| Compound | Symmetry | System | Theory | Remark | Result |
|---|---|---|---|---|---|
| K2CuIrH6 | P-3m1 | - | HSE | - | calculated direct gap Eg,dir 3.242 eV |
| LaCrS3 | #62 | (010) surface, 3.8-Å-thick slab | GGA-PBEsol | doubtful | surface formation energy 0.61 J/m2 |
| Mo4S2Te3Se3 | Pm | - | LDA | doubtful: it includes the strain energy of another functional's geometry | formation energy referenced to the Pmn21 phases of Mo2STe3 and Mo2SSe3 20.28 meV atom⁻¹ |
| La2ScGe2 | P4/mbm | (100) surface, 11.2 Å film | LDA | - | near-Fermi-level density of states (DOS, window half-width ≈ 0.2 eV) 0.963 states/eV per atom |
| La5PSe4 | #139 | (100) surface, 8.5-Å-thick slab | optB88-vdW | - | work function Φ 2.77 eV |
| BaC2 | #15 | yttrium incorporated on the barium sublattice (Y_{Ba}), 1 out of 8 | PET-OMAD-S (machine-learned potential) | - | energy of substitution -1.15 eV |
| PtCuAl2 | #225 | neutral platinum-site vacancy (V_{Pt}), relative to the pure elements, supercell of 32 atoms | TM | - | defect formation energy 2.89 eV |
| SrZrO3 | #15 | (001) surface, 11.1-Å-thick slab | r2SCAN+D3(BJ) | - | surface formation energy 1.22 J/m2 |